formula; space group; theory; lattice constant a [Å]; lattice constant c [Å]; density [g/cm³]; mean distance to the nearest neighbour [Å]; shortest distance from N to its first shell of neighbours [Å]; longest distance from N to its first shell of neighbours [Å]
Al₅N₂P₃; No. 160; DFT (r2SCAN); 3.553; 44.30; 2.632; 2.088; 1.893; 2.116